r2SCAN meta-GGA gives interstitial P in WSi2 (space group I4/mmm) (most stable site, P next to 4 Si and 3 W, host Si displaced off the lattice sites) a shortest P-Si distance of 2.07 Å, a shortest P-W distance of 2.36 Å and a distance of P from the nearest ideal Si site (a vacated one) of 0.73 Å.
harmonic transition-state theory on rev-vdW-DF2 predicts that the reaction Al(acac)(CH3)2* → Al(acac)(CH3)* + CH3* on Al-terminated Ni2Al3(10-11) (acac: acetylacetonate) (remark: this method missed its lab check on barriers) has a log10 of the forward rate constant in s⁻¹ (200 °C) of 7.9, a log10 of the forward rate constant in s⁻¹ (300 °C) of 8.6, a log10 of the forward rate constant in s⁻¹ (400 °C) of 9.1, a log10 of the backward rate constant in s⁻¹ (300 °C, per site at unit coverages) of 5.2 and a log10 of the reaction probability per collision from the gas (300 °C) of 0.0.
HSE06 hybrid DFT predicts that W on Hf's site next to Y on Zr's site in HfZrO4 (space group Pc) (an ordered alloy, in its lowest form at each charge) (remark: the supercell may bias an open shell's anisotropy; it may have changed its form; not checked against measurements) has a transition level above the valence band top at +2% biaxial strain in the (001) plane (+1/0) of 3.342 eV.
rev-vdW-DF2 gives the reaction Ru(Me-amd)2(CO)2* → Ru(Me-amd)(CO)2* + Me-amd* on Al/Ru-terminated RuAl(110) (Me-amd: N,N'-dimethylacetamidinate) (remark: this method missed its lab check) an activation barrier from the adsorbed reactant of 0.56 eV and an energy of the transition state relative to the gas-phase reactant of -3.74 eV.
rev-vdW-DF2//r2SCAN+rVV10 gives the reaction Sn* + F* + Hdmae(g) → Sn(dmae)* + HF(g) (dmae = 2-dimethylaminoethoxide) at a top Sn atom (originally bonded to 5 O and 1 F) on fluorinated rutile SnO2(110) (9.3 F/nm²) (1.29 nm² surface cell) (remark: not checked against measurements; a ligand is more a radical than an anion; a state may be metastable; its electronic state is in doubt; sensitive to the slab's thickness) a reaction energy of the ligand's uptake of -1.04 eV.
rev-vdW-DF2 gives the band of the symmetric Si-Cl stretch of Cl bonded to Si (mixed with the skeletal bend at Si bonded to two Cl, O and Si; the 3rd highest in wavenumber of 3 such; one mode per cell) at the reacting site before the step O-H* + O-Si(SiCl3)Cl2* → (O)2Si(SiCl3)Cl* + HCl (earlier: Si2Cl6 binds at O-H and loses Cl as HCl; SiCl3 = trichlorosilyl) on InGaZnO4 (amorphous, surface OH: 6.9 nm⁻²) (cell area 1.2 nm²) (remark: such values missed their lab check in r2SCAN+rVV10; one small patch, and a learned potential made the glass) a harmonic wavenumber of 354 cm-1.
LAK on r2SCAN geometries predicts that a Ga atom (neighbours O at 1.86, 1.96, 2.01 and 2.03 Å; H at 1.57 Å; nearest metal Ga at 2.90 Å; 1.57 Å from the defect) at an O vacancy with one H 2.6 Å away (charge -1; as H on metal; the missing O was bonded to 1 In and 2 Ga; the metals nearest to the vacant site are Ga at 1.4 Å, In at 1.9 Å, Ga at 2.1 Å, Zn at 3.1 Å and Ga at 3.4 Å) in a-In–Ga–Zn–O with cation ratio In:Ga:Zn = 1:4:1 (remark: such values missed their lab check; a learned potential made the glass; metals trap two of the electrons, and in HSE06 such forms are almost never as stable as charge +1) has a quadrupole coupling C_Q of ⁷¹Ga of -26.7 MHz and a field-gradient asymmetry η of 0.72.
r2SCAN+rVV10 gives an unsupported (111) nanosheet comprising 6 cationic layers of m-HfO2 (P21/c) (no adsorbates, 1 Si_Hf per 49 Å² supercell, dopants in the second cation plane) (remark: not checked against measurements) a mean change on doping in the bond vectors of cation layer 1 (counted from the face near the dopants) of 0.27 Å, a mean change on doping in the bond vectors of cation layer 2 (counted from the face near the dopants) of 0.34 Å, a mean change on doping in the bond vectors of cation layer 3 (counted from the face near the dopants) of 0.13 Å, a mean change on doping in the bond vectors of cation layer 4 (counted from the face near the dopants) of 0.05 Å, a mean change on doping in the bond vectors of cation layer 5 (counted from the face near the dopants) of 0.03 Å and a mean change on doping in the bond vectors of cation layer 6 (counted from the face near the dopants) of 0.01 Å.
r2SCAN meta-GGA gives an O atom (bonded to 1 In and 3 Zn; 3.26 Å from the defect) at interstitial H (charge -1; as a hydroxyl; nearest metals Zn at 2.3 Å, Zn at 2.5 Å, In at 2.8 Å, Zn at 3.3 Å and In at 3.3 Å) in amorphous In-Zn oxide (In:Zn = 1:1) (remark: not checked against measurements; a learned potential made the glass; it may ionize in a larger cell; metals trap two of the electrons, and in HSE06 such forms are almost never as stable as charge +1; without the cell's charged background, about 0.2 eV higher per unit of positive charge; with the core hole its sign may differ) an initial-state O 1s binding-energy shift (relative to its element's mean in the defect-free film) of -0.26 eV and an initial-state O 1s binding-energy shift (relative to the same atom without the defect) of -0.17 eV.
r2SCAN meta-GGA predicts that Pd incorporated on the Al sublattice (Pd_Al) in ordered Ga0.125Al0.875N (space group Cm) (chemically ordered alloy, 2a site, 4 N neighbors, mean bond length 1.90 Å) has a Bader charge of the Pd atom (defect charge +2) of 0.99 e, a Bader charge of the Pd atom (defect charge +1) of 0.87 e, a Bader charge of the Pd atom (defect charge 0) of 0.75 e, a Bader charge of the Pd atom (defect charge -1) of 0.54 e, a Bader charge of the Pd atom (defect charge -2) of 0.17 e and a Bader charge of the Pd atom (defect charge -3) of -0.30 e.
r2SCAN meta-GGA predicts that an O atom (bonded to 2 In and 2 Zn; 3.00 Å from the defect) at interstitial H (charge -1; as H on metal; nearest metals Zn at 1.8 Å, In at 2.0 Å, Zn at 2.8 Å, Zn at 3.0 Å and In at 3.0 Å) in indium zinc oxide (amorphous, 1 In per 2 Zn) (remark: not checked against measurements; a learned potential made the glass; usually not the lowest form at this charge; without the cell's charged background, about 0.2 eV higher per unit of positive charge; with the core hole its sign may differ) has an initial-state O 1s binding-energy shift (relative to its element's mean in the defect-free film) of -0.26 eV and an initial-state O 1s binding-energy shift (relative to the same atom without the defect) of -0.23 eV.
r2SCAN meta-GGA predicts that a Zn atom (with a share of the trapped electrons; neighbours O at 2.06 and 2.08 Å; H at 1.60 Å; nearest metal Zn at 2.61 Å; 1.48 Å from the defect) at an O vacancy with one H 2.5 Å away (charge -1; as H on metal; the missing O was bonded to 1 In and 3 Zn; the metals nearest to the vacant site are Zn at 1.5 Å, Zn at 1.7 Å, In at 2.1 Å, Zn at 2.1 Å and Zn at 3.1 Å) in indium zinc oxide (amorphous, 1 In per 3 Zn) (remark: a learned potential made the glass; it may ionize in a larger cell; metals trap two of the electrons, and in HSE06 such forms are almost never as stable as charge +1) has a gain of s electrons in the atom's sphere (relative to the same atom without the defect) of 0.12.
harmonic transition-state theory on rev-vdW-DF2 predicts that H loss from SiH3Cl* to form SiH2Cl* and H* on the Si-terminated (111) facet of C54-type TiSi2 already bearing 15.4 F adatoms per nm² (surface cell area 1.36 nm²) (remark: this method missed its lab check on clean surfaces' barriers; the layer has a lower arrangement that the search missed; the barrier may be too high, as the path starts above the reactants' lowest state; the surface itself rearranges; counts from the reactant's rearranged layer; the top may be too high, as its layer is in a higher form than the reactant's; may include a further rebuilding of the surface) has a log10 of the reaction probability per collision from the gas (300 °C, if the layer doesn't block it) of -21.5.
HSE06 hybrid DFT predicts that a defect pair of W incorporated on the Hf sublattice and a Hf vacancy defect (W_Hf–v_Hf) in baddeleyite-type HfO2 (spin state with total moment 1 μB for defect charge -1 and 0 μB for defect charge -2) (remark: one charge is never the lowest (negative U)) has a transition level above valence band (-1/-2) of 1.49 eV and a transition level below conduction band (-1/-2) of 4.23 eV.
HISS gives C on O's site next to a vacancy of O in β-Ga2O3 (space group C2/m) (on the O site with 3 Ga neighbours at a mean 1.91 Å and the O site with 4 Ga neighbours at a mean 2.01 Å, net spin 0 μB at charge 0 and 1 μB at charge -1) (remark: one charge is never the lowest (negative U); from an extrapolated curve; such values missed their lab check) a relaxation energy (charge -1, from the geometry of charge 0) of 2.70 eV.
HSE06 ΔSCF predicts that an added Si atom (bonded to 3 N at 1.69 to 1.72 Å; 1.3 Å into the GaN from the interface at the Ga face (0001) of GaN) at a Ga dangling bond (backed by three N) with Si in place of the Ga (charge +2; 1.3 Å into the GaN from the interface at the Ga face (0001) of GaN) in a stack of polar-oriented GaN with SiO2 overlayers (remark: atoms' shifts narrowly missed their lab check; one small model of the interface; the frozen core made Si's shifts 12% too large in test molecules; includes this model's interface dipole) has a core-level Si 2p binding-energy shift (relative to the mean line inside the amorphous SiO2 without the defect) of 0.93 eV.
rev-vdW-DF2 gives the splitting of adsorbed HCHO into adsorbed HCO and one hydrogen adatom on the nitrogen-terminated (10-11) plane of epsilon-phase TaN a C-H distance in the transition state (breaking bond) of 1.71 Å, a magnitude of the transition state's imaginary frequency (rigid slab) of 780 cm-1, a net Bader charge on the adsorbate in the transition state of -1.34 e and a zero-point correction to the forward barrier of -0.13 eV.
ωB97M-V/SMD//B3LYP-D4 gives attack of H2O2 on the oxidized zirconium nitride surface model ZrF3-NH2 in water that cleaves Zr–N and leaves O–O intact (plus 3 explicit H2O, etchant conc. 1 M, route beginning with attachment of the incoming group to the metal) (remark: this method missed its lab check; includes the metal's uptake of water; the metal may hold too few waters) an electronic energy of the product complex relative to the separated reactants of -236.7 kJ/mol.
HSE06 hybrid DFT predicts that Pt on Si's site next to interstitial Li in diamond cubic Si (space group Fd-3m) (net spin 0 μB at charge +1 and 1 μB at charge 0) (remark: the spin is unsure; such values missed their lab check) has an emission width at 0 K (electron capture at charge +1) of 0.10 eV and an emission width at 0 K (hole capture at charge 0) of 0.10 eV.
r2SCAN on r2SCAN+rVV10 geometries predicts that intact adsorbed ZnEt2 on (10-10) surface of β-Si3N4 with NH2 and NH coverages of 4.5 and 4.5 nm⁻² (areal coverage of 0.76 per square nanometer) has a shift of the vacuum level by the adsorbate (relative to the adsorbate-free surface) of 0.20 eV.
RPBE//rev-vdW-DF2 gives the loss of one H atom from adsorbed C2H4 to the Si/Ti-terminated Ti5Si3(0001) surface, leaving CH2CH* and H* (remark: the program warned about an electronic state) an activation barrier from the adsorbed reactant of 0.89 eV and an energy of the transition state relative to the gas-phase reactant of -0.17 eV.
LAK on r2SCAN geometries predicts that an O atom (bonded to 2 In and 1 Zn; to 2 In, 1 Ga and 1 Zn without the defect; 2.67 Å from the defect) at an O vacancy holding two H (charge +2; as one H on metal and a hydroxyl; the missing O was bonded to 2 In and 1 Ga; nearest metals Ga at 1.7 Å, In at 2.3 Å, In at 2.9 Å, In at 3.3 Å and Zn at 3.4 Å) in a-In–Ga–Zn–O with cation ratio In:Ga:Zn = 3:1:1 (remark: such values missed their lab check; a learned potential made the glass; includes a lasting rearrangement of the glass) has a quadrupole coupling C_Q of ¹⁷O of 3.65 MHz.
r2SCAN molecular dynamics predicts that the Mo PKA in MoS2 (2H, PKA with 6 S neighbours, 150 atoms, T = 0 K, r2SCAN+rVV10 lattice, direction [-1 0.5 0.5 0.29], 24° from the closest bond vector, passing 1.0 Å from the S atom 2.2 Å ahead, one run with E_PKA = 20.6 eV) has a distance of the struck atom from its site (at 6.56 fs) of 0.41 Å, a distance of the struck atom from its site (at 10.36 fs) of 0.63 Å, a distance of the struck atom from its site (at 14.64 fs) of 0.85 Å, a distance of the struck atom from its site (at 21.34 fs) of 1.12 Å, a distance of the struck atom from its site (at 30.1 fs) of 1.39 Å and a distance of the struck atom from its site (at 46.75 fs) of 1.85 Å.
LAK ΔSCF on r2SCAN geometries predicts that an O atom (of a hydroxyl; neighbours Ga at 1.88 Å (which has 4 O), Ga at 1.93 Å (5 O); H at 0.973 Å; 0.97 Å from the defect) at interstitial H (charge +1; as a hydroxyl; nearest metals Ga at 2.5 Å, Ga at 2.6 Å, Ga at 2.7 Å, Zn at 2.9 Å and Ga at 2.9 Å) in gallium zinc oxide (amorphous, 2 Ga per 1 Zn) (remark: a learned potential made the glass; includes a lasting rearrangement of the glass; without the cell's charged background, about 0.2 eV higher per unit of positive charge) has a core-level O 1s binding-energy shift (relative to its element's mean in the defect-free film) of 1.76 eV.
optB88-vdW//rev-vdW-DF2 gives the reaction HCOOH* → HCO* + OH* on Ru(0001) precovered with 1.3 cod per nm² (1.59 nm² cell, cod: 1,5-cyclooctadiene) (remark: the same calculation in rev-vdW-DF2 missed its lab check on clean surfaces' barriers) an activation barrier from the adsorbed reactant of 0.21 eV and a reverse activation barrier from the separately adsorbed products of 0.70 eV.
r2SCAN+rVV10 predicts that polar orthorhombic (Pca21) HfO2 with Gd on 6.25% of the cation sites and compensating vacancies on 1.56% of the O sites ((001) film at 0% biaxial strain, one quasi-random Hf30Gd2O63 cell, uniform polarization reversal with the polar and spacer layers swapping roles) has a mean travel of the anions relative to the cations of 0.542 Å and an effective charge of an anion over its travel of -1.95 e.
LAK on r2SCAN geometries gives AlSb (F-43m) with Ge on 1.56% of the Al sites (2.7×10²⁰ cm⁻³) (periodic array of neutral dopants, at the undoped r2SCAN+rVV10 lattice, no spin-orbit coupling) (remark: not checked against measurements) an energy of the conduction valley at L relative to the band edge (undoped host) of 0.216 eV, a change on doping in the energy of the conduction valley at L relative to the band edge of -0.004 eV, an energy of the conduction valley at Γ relative to the band edge (undoped host) of 0.706 eV and a change on doping in the energy of the conduction valley at Γ relative to the band edge of -0.019 eV.
PBEsol on r2SCAN geometries gives Au diffusion via vacancies in ZrSi2 (space group Cmcm) (on Si's site, paired with a Si vacancy, axes c < a < b) (remark: not checked against measurements; activation energies built on it missed their lab check) a migration barrier (along [100]) of 1.40 eV, a upper bound on the migration barrier (within the (010) plane) of 1.40 eV, a upper bound on the migration barrier (in all three dimensions) of 2.36 eV and a top of the highest hop in which the guest moves (above the lowest guest-vacancy pair) of 1.40 eV.
RPBE on rescaled r2SCAN geometries gives an isolated 2.8 nm thick (001) slab of Al3Zr (space group I4/mmm) (D0_23 structure, 19-layer slab, both surfaces Al-terminated, cut plane 2.14 Å above the next mixed Al/Zr layer) a density of states at the Fermi level of 0.397 states/(eV atom).
rev-vdW-DF2 predicts that atomic Cl adsorbed on Co/Si-terminated CoSi(100) precovered with 6.8 CH3 per nm² (surface cell area 1.17 nm²) (remark: this method missed its lab check on clean surfaces) has an adsorption energy (negative if bound) of -3.07 eV and a change in adsorption energy from the clean surface (positive if weaker) of 0.38 eV.
optB86b-vdW gives a heterostructure of monolayer GaS on polar monolayer CuGaP2Se6 (commensurate √3×√3/1×1 stack, 30° relative rotation, matching strain applied to the polar layer, its dipole moment directed away from GaS, which faces its copper-free side) (remark: not checked against measurements; the polarity is only the starting one, as the polar layer doesn't keep both; sensitive to the choice of valence shells) an interlayer binding energy of 20.43 meV/Å² and an interlayer spacing between the facing atomic planes of 3.170 Å.
harmonic transition-state theory on rev-vdW-DF2 gives the reaction C2H5* → C2H4* + H* on Si-terminated HfSi(210) (axes b < c < a) (remark: this method missed its lab check on barriers) a log10 of the forward rate constant in s⁻¹ (200 °C) of 9.8, a log10 of the forward rate constant in s⁻¹ (300 °C) of 10.4, a log10 of the forward rate constant in s⁻¹ (400 °C) of 10.9 and a log10 of the backward rate constant in s⁻¹ (300 °C, per site at unit coverages) of 10.0.